Compound  Symmetry  System  Functional  Remark  Result
CuI  F-43m  under [110] uniaxial tensile stress  DFT (r2SCAN)  not checked against measurements; in r2SCAN an instability sets in before the peak  nominal tensile strain at the stress maximum 20 %
polar orthorhombic (Pca21) Hf0.5Zr0.5O2 with La on 6.25% of the cation sites and W on 3.12% of the cation sites  -  stress-free, one quasi-random Zr15Hf14La2WO64 cell, uniform polarization reversal through the tetragonal structure  r²SCAN+rVV10  this method missed its lab check; real films switch at far lower fields  ideal coercive field from the steepest point of the switching energy profile, forward 9.9 MV/cm; backward intrinsic coercive field (maximum-slope estimate from the switching path) 11.6 MV/cm